First-principles data

With phonons alone in r²SCAN, at 300 K, we obtain for YSc3B8 (P6/mmm) (spin-orbit: if heavy) a ρph(300 K) from r2SCAN with any SOC correction of 10.89 micro-ohm cm and a conduction-electron mean free path at 300 K calculated with r2SCAN plus any correction for spin-orbit interaction of 11.8 nm.
With r²SCAN+U, we obtain for Ni9O14 (C2/m) (temperature: 300) (remark: without scattering by spins) a phonon thermal conductivity κph in the direction where it is highest, from the Boltzmann equation with r2SCAN+U at 300 K of 47.64 W/mK, an average κL at 300 K without isotope scattering (r2SCAN+U, phonon BTE) of 25.85 W/mK, a lattice thermal conductivity along the a axis at 300 K from the Boltzmann transport equation with r2SCAN+U of 15.29 W/mK, a r2SCAN+U phonon thermal conductivity in the b direction at 300 K from the Boltzmann transport equation of 47.64 W/mK and a κL along c at 300 K (r2SCAN+U, phonon BTE) of 8.97 W/mK.